{"formula": "V4TiC5", "sg": "No. 166", "case": "under 1.5 GPa", "xc": "r²SCAN", "density of states within about 0.2 eV of the Fermi level [states/eV per atom]": 0.395}
{"formula": "VPt7", "sg": "No. 225", "xc": "PBEsol", "density of states within about 0.2 eV of the Fermi level [states/eV per atom]": 1.412, "spin polarisation near the Fermi level [%]": 27.55, "shear modulus (Hill average) [GPa]": 91.20, "Young's modulus (Hill average) [GPa]": 246.8, "elastic constant C11 [GPa]": 371.7, "elastic constant C12 [GPa]": 233.3}
{"formula": "Fe4CoNi2", "sg": "Fmm2", "case": "+1% biaxial strain in the (001) plane", "xc": "PBEsol", "density of states within about 0.2 eV of the Fermi level [states/eV per atom]": 0.959, "spin polarisation near the Fermi level [%]": -27.71, "largest spin moment on one atom [μB]": 2.646, "energy relative to the unstrained cell [meV/atom]": 2.199, "mean in-plane stress, positive in tension [GPa]": 3.446}
{"formula": "HfPdNiAl", "sg": "F-43m", "xc": "MS-PBEl", "density of states within about 0.2 eV of the Fermi level [states/eV per atom]": 0.632, "mean Fermi velocity [10⁵ m/s]": 4.373}
{"formula": "Ce2N2Cl5", "sg": "No. 65", "case": "under 2 GPa", "xc": "r²SCAN", "remark": "doubtful", "density of states within about 0.2 eV of the Fermi level [states/eV per atom]": 1.010}
{"formula": "TiRuCo2Si5", "sg": "No. 156", "xc": "PBEsol", "density of states within about 0.2 eV of the Fermi level [states/eV per atom]": 0.296}
{"formula": "MnNiSeS3", "sg": "No. 8", "xc": "TASK", "density of states within about 0.2 eV of the Fermi level [states/eV per atom]": 0.351, "spin polarisation near the Fermi level [%]": 9.35, "largest spin moment on one atom [μB]": 3.418}
{"formula": "ScTi2BiO6", "sg": "No. 107", "xc": "WC", "density of states within about 0.2 eV of the Fermi level [states/eV per atom]": 0.273, "spin polarisation near the Fermi level [%]": 64.27, "largest spin moment on one atom [μB]": 0.748}